Q: What does DFT-r2SCAN give for AgSr₃ [Pnma]?
A: The electrons per atom (filled shells, Ag 4d) is 9.9 and the band centre from the Fermi level (filled shells, Ag 4d) is -4.96 eV.

Q: What does DFT-HSE06 give for USrRb₂S₄ [P2/m]?
A: The calculated least direct gap is 2.70 eV.

Q: What does DFT-r2SCAN give for Ni7Pd [P-6m2]?
A: The net moment is 0.68 μB/atom.

Task: estimate the DFT-r2SCAN result for InNi₄Tm [F-43m].
Answer: reflectance (450 nm) 46 %, reflectance (550 nm) 49 %, reflectance (633 nm) 60 % and reflectance (650 nm) 63 %

Q: What does DFT-r2SCAN give for Ru₂La₅Ge [I4/mcm]?
A: The electrons per atom (filled shells, Ge 4s) is 1.4, the band centre from the Fermi level (filled shells, Ge 4s) is -7.91 eV, the electrons per atom (filled shells, Ge 4p) is 3.0 and the band centre from the Fermi level (filled shells, Ge 4p) is -1.70 eV.

Task: estimate the DFT-r2SCAN result for Ru₁₉Sm₅P₁₂ [P-62m].
Answer: shear modulus 96.5 GPa, Young's modulus 252 GPa, Poisson ratio 0.31, density 9.37 g/cm³, hydrostatic bulk modulus 219 GPa and universal anisotropy index 0.27

Task: estimate the DFT-r2SCAN result for AcY₂Na₃S₆ [C2/m].
Answer: distance to the next valence band 0.00 eV

Q: What does r²SCAN+rVV10 give for InTlCs₂Br₆ [P2₁/c]?
A: The field gradient Vzz (In) is -0.38 ×10²¹ V/m², the field gradient's asymmetry (In) is 0.91, the quadrupole coupling size (In) is 7.15 MHz and the highest NQR line (In) is 1.11 MHz.